Calculated properties

r2SCAN with HSE06 band edges predicts that Bi on Al's site in GaAl3P4 (P-43m) (an ordered alloy, with the pure elements as reservoirs) (remark: not checked against measurements) has a defect formation energy E^f for a mid-gap Fermi level of 3.27 eV and a preferred defect charge q with the electron chemical potential at mid-gap of 1 e.

r2SCAN with HSE06 band edges gives a Na_i center in ordered In0.5Al0.5P (P-4m2, tetragonal) (atoms exchanged with reservoirs of the pure elements) (remark: a lower state may be missing; not checked against measurements) a defect formation energy E^f for a mid-gap Fermi level of 0.60 eV and a preferred defect charge q with the electron chemical potential at mid-gap of 1 e.

r2SCAN with HSE06 band edges gives aluminum-site vanadium in ordered Ga0.875Al0.125As (F-43m, cubic) (chemically ordered alloy, elemental reservoirs (Δμi = 0 for all species)) (remark: not checked against measurements) a defect formation energy E^f for a mid-gap Fermi level of 1.09 eV and a preferred defect charge q with the electron chemical potential at mid-gap of 0.00 e.

HSE06 hybrid DFT predicts that Na on Zn's site in MgZnO2 (Pmc21) (an ordered alloy, with the pure elements as reservoirs) (remark: not checked against measurements) has a defect formation energy E^f for a mid-gap Fermi level of 1.77 eV, a preferred defect charge q with the electron chemical potential at mid-gap of -1 e, a ΔEf(q = +1) with the Fermi energy at the VBM of 3.01 eV, a ΔEf(q = 0) with the Fermi energy at the VBM of 3.10 eV and a ΔEf(q = -1) with the Fermi energy at the VBM of 3.71 eV.

r2SCAN+rVV10 with HSE06 band edges gives Au on As's site in As2Se3 (C2/m) (on the 4i site with 3 Se neighbours at a mean 2.47 Å, with the pure elements as reservoirs) (remark: a lower state may be missing; not checked against measurements) a defect formation energy E^f for a mid-gap Fermi level of 0.80 eV and a preferred defect charge q with the electron chemical potential at mid-gap of -2 e.

HSE06 hybrid DFT gives an Er_Hf center in zircon-type HfSiO4 (atoms exchanged with reservoirs of the pure elements) (remark: a lower state may be missing; a hybrid suits this metal reservoir poorly; the guest's 4f shell is frozen; not checked against measurements) a defect formation energy E^f for a mid-gap Fermi level of 0.42 eV, a preferred defect charge q with the electron chemical potential at mid-gap of -1 e, a ΔEf(q = +1) with the Fermi energy at the VBM of 3.29 eV and a ΔEf(q = -1) with the Fermi energy at the VBM of 4.04 eV.